DFT results

ordered Mg0.8Zn0.2O in R-3m, #166, at a pressure of 12 GPa by r²SCAN -> calculated band gap 4.7 eV
Rh3Sb in I4/mmm, #139 by PBEsol -> lowest zone-centre optic mode frequency (negative when imaginary) 121.0 cm⁻¹
RhIn2 in P4/mmm by HSE06 -> bulk modulus 109 GPa
ScPd2 in Fddd, #70 by PBEsol -> enthalpy of formation -0.8 eV/atom